- SrBiSbO6 [P312]: PBE+D3 (remark: doubtful) hole mass (harmonic mean over directions) 4.019 m_e
- dibismuth tritelluride [R-3m]: revPBE+D3(BJ) (remark: doubtful: the gap is so narrow that the bands may be inverted) hole mass (harmonic mean over directions) 0.046 m_e; vs measured: hole mass = 0.2 m_e (300 K)